Simulation summary

- rhombohedral Nb$_{3}$TiZr$_{3}$N$_{8}$ (R$\bar{3}$m, No. 166), $\mathrm{V_{Zr}}^{0}$, supercell of 30 atoms: r²SCAN DOS near E$_{F}$ (about ±0.4 eV) 0.263 states/eV per atom
- tetragonal Pd$_{9}$Mn$_{2}$Y (P4/mmm, No. 123), $\mathrm{Zn_{Mn}}$, 1 in every 4 substituted: OFR2 (remark: not the ground state) DOS near E$_{F}$ (about ±0.4 eV) 0.804 states/eV per atom, spin polarisation near the Fermi level -1.19 %, net μ$_{spin}$ per cell 12.95 Bohr magnetons, maximum local spin moment 4.005 Bohr magnetons
- tetragonal Sn$_{4}$Cu$_{3}$AgNi$_{8}$ (P4/mmm, No. 123), $\mathrm{Zn_{Sn}}$ (next to 4 Ag, 2 Cu and 8 Ni), 1 in every 8 substituted: HISS (remark: doubtful: it relaxed to a cell whose proportions differ from the given one's by over 8%) DOS near E$_{F}$ (about ±0.4 eV) 0.342 states/eV per atom
- HfSnTe₂ (P4mm, tetragonal): r2SCAN+rVV10 DOS near E$_{F}$ (about ±0.4 eV) 0.619 states/eV per atom
- tetragonal Ga$_{2}$InTe$_{4}$ (I$\bar{4}$, No. 82), $\mathrm{Ga_{In}}^{0}$, supercell of 35 atoms: HSE12s DOS near E$_{F}$ (about ±0.4 eV) 0.449 states/eV per atom
- C15 Co$_{2}$Ta, $\mathrm{W_{Co}}$, 1 in every 16 substituted: GGA-PBEsol DOS near E$_{F}$ (about ±0.4 eV) 1.347 states/eV per atom, spin polarisation near the Fermi level -2.22 %, net μ$_{spin}$ per cell 1.153 Bohr magnetons, maximum local spin moment 0.130 Bohr magnetons
- hexagonal V$_{3}$C$_{2}$Si (P6$_{3}$/mmc, No. 194), $\mathrm{Al_{Si}}$, 1 in every 8 substituted: GGA-PBEsol DOS near E$_{F}$ (about ±0.4 eV) 0.647 states/eV per atom
- cubic Ag$_{3}$HfS$_{4}$ (P$\bar{4}$3m, No. 215), $\mathrm{Zr_{Hf}}$, 1 in every 4 substituted: OFR2 DOS near E$_{F}$ (about ±0.4 eV) 0.706 states/eV per atom
- tetragonal Ni$_{2}$SrSi$_{2}$N (I4/mmm, No. 139), $\mathrm{La_{Sr}}$, 1 in every 5 substituted: r²SCAN DOS near E$_{F}$ (about ±0.4 eV) 0.355 states/eV per atom
- orthorhombic Zn$_{3}$AgAu$_{4}$Sr$_{2}$ (C222, No. 21): r2SCAN+rVV10 DOS near E$_{F}$ (about ±0.4 eV) 0.365 states/eV per atom
- triclinic Ga$_{3}$In$_{4}$Te$_{6}$Se (P$\bar{1}$, No. 2), $\mathrm{V_{Te}}^{0}$ (next to 2 Ga and 4 In), supercell of 28 atoms: r²SCAN DOS near E$_{F}$ (about ±0.4 eV) 0.333 states/eV per atom
- trigonal InAu$_{3}$Sc$_{2}$ (P$\bar{3}$m1, No. 164), $\mathrm{V_{Au}}^{0}$ (next to 6 Au, 3 In and 5 Sc), supercell of 36 atoms: GGA-PBEsol DOS near E$_{F}$ (about ±0.4 eV) 0.534 states/eV per atom
- orthorhombic CrMo$_{5}$C$_{6}$ (Imm2, No. 44), $\mathrm{P_{C}}$ (next to 1 Cr and 5 Mo), 1 in every 12 substituted: HSE DOS near E$_{F}$ (about ±0.4 eV) 0.179 states/eV per atom
- tetragonal Co$_{3}$Ta (I4/mmm, No. 139): GGA-PBEsol DOS near E$_{F}$ (about ±0.4 eV) 1.214 states/eV per atom, spin polarisation near the Fermi level -27.96 %, maximum local spin moment 0.897 Bohr magnetons
- monoclinic TiZrHf$_{2}$Se$_{8}$ (P2, No. 3): SOGGA DOS near E$_{F}$ (about ±0.4 eV) 0.217 states/eV per atom
- hexagonal Sr$_{2}$Ba$_{3}$Sb$_{3}$ (P6$_{3}$/mcm, No. 193), $\mathrm{Ba_{Sr}}^{0}$, supercell of 32 atoms: HSEsol DOS near E$_{F}$ (about ±0.4 eV) 0.331 states/eV per atom